Computed values

1. Mo-Pt-Ni compound Mo2PtNi [#10]: PBE crystallographic density D_x 12.74 g/cm3, average nearest-neighbor distance 2.671 Å, lattice parameter along the a axis 4.538 Å, b-axis lattice constant 2.819 Å, lattice constant c 4.748 Å, conventional unit cell angle β 107.0 deg
2. Sr2SbNbO6 [I4/m]: revTPSS average volume per atom 14.5 Å³ per atom
3. aluminum scandium indium nitride AlSc4InN6 [#12]: HSE06 theoretical VBM–CBM gap 2.06 eV
4. C15b SnCu4Mg: PBEsol (remark: doubtful: it includes the strain energy of another functional's geometry) formation energy per atom -0.13 eV atom⁻¹
5. Mn-Fe compound MnFe3 [#65]: SevenNet-l3i5 (machine-learned potential) Voigt–Reuss–Hill shear modulus 69.38 GPa, modulus of elasticity (Hill average) 170.1 GPa, Poisson's ratio (Voigt–Reuss–Hill average) 0.225, polycrystalline longitudinal elastic wave velocity v_l 4.775 km s⁻¹, transverse sound velocity v_t of the polycrystalline aggregate 2.843 km s⁻¹, Debye temperature Θ_D from the average sound velocity 424.4 K
6. Ga4Te3Se [#156]: PET-OMat-S+D3(BJ) (machine-learned potential) softest optical mode frequency at q = 0 (negative if unstable) 18.39 cm^-1
7. niobium molybdenum carbide NbMoC [#129]: MACE-MPA-0 (machine-learned potential) softest optical mode frequency at q = 0 (negative if unstable) 125.9 cm^-1
8. AgKGeF6 [#216]: PBE Poisson's ratio (Voigt–Reuss–Hill average) 0.382, polycrystalline longitudinal elastic wave velocity v_l 3.779 km s⁻¹, transverse sound velocity v_t of the polycrystalline aggregate 1.649 km s⁻¹, Debye temperature Θ_D from the average sound velocity 213.8 K